DFT results

Si(100)-2×1 saturated with one OH and one H per dimer (OH groups aligned on one side of the row), band of the O-H stretch of OH bonded to Hf and Si (one mode per cell) at the reacting site after the step O-H* + HfCl4 → O-HfCl3* + HCl, 1.2 nm² per periodic cell by rev-vdW-DF2 (remark: not checked against measurements; the product may have lower forms) -> IR intensity per cell with the field normal to the surface 22 km/mol
α-cristobalite SiO2(101) with a single-silanol density of 4.9 nm⁻², band of the bend of OH bonded to Ru and Si (one mode per cell) at the reacting site after the step O-H* + RuCp2 → O-Ru(C5H5)* + CpH, 1.6 nm² per periodic cell by DFT (PBEsol) (remark: not checked against measurements; the product may have lower forms) -> IR intensity per cell with the field normal to the surface 6.9 km/mol
β-Si3N4(0001) surface terminated with 6.0 NH2 and 6.0 NH per nm², band of the symmetric N-H stretch of hydrogen-bonded NH2 bonded to Hf and Si (one mode per cell) at the reacting site before the step N-HfCl3* + NH3 → N-HfCl2(NH2)* + HCl (earlier: HfCl4 binds at N-H and loses Cl as HCl), 1.5 nm² per periodic cell by rev-vdW-DF2 (remark: not checked against measurements) -> IR intensity per cell with the field normal to the surface 8.9 km/mol